{"formula": "ordered Bi2S2.5Te0.5", "sg": "C2/m, monoclinic", "xc": "HSE06 hybrid DFT", "electron band mass [mₑ]": 0.20}
{"formula": "Ag2Bi2K3Rb", "sg": "Pm, monoclinic", "xc": "TASK", "electron band mass [mₑ]": 0.50}
{"formula": "Ca4CuO6Zn", "sg": "C2/m, monoclinic", "xc": "GGA-PBEsol", "remark": "doubtful", "electron band mass [mₑ]": 1.75}
{"formula": "Cs2YSbTe4", "sg": "P2/m", "xc": "DFT-LDA", "remark": "doubtful", "electron band mass [mₑ]": 0.21}
{"formula": "Cu4K4SSe3", "sg": "Imm2, orthorhombic", "xc": "r2SCAN meta-GGA", "electron band mass [mₑ]": 0.14}
{"formula": "Al2Cu2SeTe3", "sg": "C2, monoclinic", "xc": "GGA-PBEsol", "electron band mass [mₑ]": 0.12}
{"formula": "InAl2NP2", "sg": "Imm2", "xc": "LAK", "electron band mass [mₑ]": 0.22}
{"formula": "BaMgSe4Sn", "sg": "P4/nbm, tetragonal", "xc": "r2SCAN meta-GGA", "electron band mass [mₑ]": 0.34}
{"formula": "LuY2N3", "sg": "Imm2", "xc": "AM05", "electron band mass [mₑ]": 0.33}
{"formula": "AsCaMg2N", "sg": "P4/mmm, tetragonal", "xc": "SCAN+rVV10", "electron band mass [mₑ]": 0.05}
{"formula": "BaIn2Te3Se", "sg": "C2", "xc": "GGA-PBEsol", "electron band mass [mₑ]": 0.25}
{"formula": "MgSr4Te5", "sg": "R-3m, rhombohedral", "xc": "r2SCAN meta-GGA", "electron band mass [mₑ]": 0.38}
{"formula": "AlGa2In3Sb6", "sg": "C222, orthorhombic", "xc": "r2SCAN meta-GGA", "electron band mass [mₑ]": 0.02}
{"formula": "Cd2HgS5Zn2", "sg": "R3m, rhombohedral", "xc": "r²SCAN+D3(BJ)+SOC", "electron band mass [mₑ]": 0.15}
{"formula": "Br3Cl2ILi6", "sg": "P1, triclinic", "xc": "GGA-PBEsol", "electron band mass [mₑ]": 0.42}
{"formula": "Ag2SrTe2", "sg": "P-3m1, trigonal", "xc": "r2SCAN meta-GGA", "electron band mass [mₑ]": 0.14}
{"formula": "NaZnSb", "sg": "P63/mmc", "xc": "GGA-PBEsol", "electron band mass [mₑ]": 0.07}
{"formula": "CaAl2S4", "sg": "I422", "xc": "DFT-LDA", "electron band mass [mₑ]": 0.46}
{"formula": "LiN2V", "sg": "I-42d, tetragonal", "xc": "HSE06 hybrid DFT", "electron band mass [mₑ]": 0.58}
{"formula": "Ti2N2O", "sg": "Cmc21", "xc": "GGA-PBEsol", "electron band mass [mₑ]": 0.92}
{"formula": "BaCa2Sn2Sr", "sg": "Pmn21, orthorhombic", "xc": "DFT-LDA", "remark": "doubtful: the gap is so narrow that the bands may be inverted", "electron band mass [mₑ]": 0.13}
{"formula": "AlBeInTe4", "sg": "I-4, tetragonal", "xc": "r2SCAN meta-GGA", "electron band mass [mₑ]": 0.29}
{"formula": "OS3Sr4", "sg": "C2/m, monoclinic", "xc": "r²SCAN+rVV10", "electron band mass [mₑ]": 0.65}
{"formula": "ordered MgSe0.8Te0.2", "sg": "R3m, rhombohedral", "xc": "BEEF-vdW", "electron band mass [mₑ]": 0.20}